Cd₅Ga₂Sb₂S₅ (No. 44) by r2SCAN+rVV10 -> incompressibility 58 GPa
Sn₃Ge₄Si (No. 215) by HSE06 hybrid DFT -> calculated minimum direct energy gap 0.46 eV
Zr₆TaSbO₁₇ (No. 46) by r2SCAN meta-GGA -> formation energy per atom -3.3 eV per atom
W₁₁ReAlSi₂₃Bi₄ (No. 139) by r2SCAN meta-GGA -> magnetic moment per atom 0.0 μB per atom
Li2TaNbIr2Ga2 (R3m) by r2SCAN+rVV10 -> formation energy per atom -0.6 eV per atom
La₃Bi₂Te₃ (No. 193) by r2SCAN+rVV10 -> calculated energy gap 0.0 eV
CsBiUO₆ (No. 74), temperature: 900, bands: hse06, carriers: electrons, doping: 19 by perturbation theory (r2SCAN) -> high-frequency dielectric constant used as input to AMSET 4.7
K₂LiVO₄ (No. 4) by r2SCAN meta-GGA -> modulus of elasticity in shear 11 GPa, tensile modulus 29 GPa
Cu₁₃Al₂SnS₁₆ (No. 121) by r2SCAN meta-GGA -> D_calc 4.35 g/cm3, formation energy with respect to competing phases 9 meV/atom, cohesion energy 3.88 eV per atom, density of states at the Fermi energy 0.74 per eV per atom
LaSm₃O₄Te₂ (No. 99), temperature: 300 by Boltzmann equation in PET-OMat, on a structure that the potential relaxed and DFT didn't -> average κ_L at 300 K (MLIP, BTE) 6.78 W/(m K), largest eigenvalue of the κ_l tensor at 300 K (MLIP + BTE) 9.11 W/(m K), MLIP-BTE phonon thermal conductivity at 300 K, minimised over all directions 2.12 W/(m K), max/min LTC anisotropy at 300 K (MLIP-BTE) 4.31, isotropic average of κ_l at 300 K in the absence of isotopic disorder (MLFF-based Boltzmann transport calculation) 6.96 W/(m K), MLIP-predicted mean relative line width of the phonon modes at 300 K from the Peierls-Boltzmann equation 1.44 %
In₂BrCl₂ (No. 123) by r2SCAN+rVV10 -> modulus of elasticity in shear 10 GPa, tensile modulus 27 GPa
TiP (No. 194), spin-orbit: if heavy by r2SCAN meta-GGA -> 300 K resistivity of 8-nm-wide square nanowires from r2SCAN, corrected for spin-orbit interaction where applicable 43.5 micro-ohm cm
SrCa₄SnSi₂O₈I₄ (No. 1) by r2SCAN meta-GGA -> formation energy per atom -2.7 eV per atom
MoTe2 (P21/m) by r2SCAN+rVV10 -> modulus of elasticity in shear 18 GPa, tensile modulus 46 GPa
SrCaMn2Bi2H2 (Pmma), (102) surface by r2SCAN meta-GGA -> surface energy per unit area 0.6 J/m^2
Ag₂TeCl₆ (No. 162) by HSE06 hybrid DFT -> calculated minimum direct energy gap 2.48 eV, calculated E_g^SOC 2.03 eV